Computed values

When a GaSb(111)A (F-43m)/Ge4As2Te7(0001) (R-3m) junction is calculated with r2SCAN+rVV10, the separation work is 0.400 J/m^2, the closest atomic contact across the interface is 2.72 angstrom and the interface dipole barrier is 0.133 eV.